## CaFeNiSi₂(1 0 0) slab [I-4m2], 11.6-Å-thick slab
r²SCAN results
remark: doubtful
mean nearest-neighbor separation: 2.415 Å
film thickness measured between the outermost atomic centers: 10.09 Å
minimum nearest-neighbour distance: 2.217 Å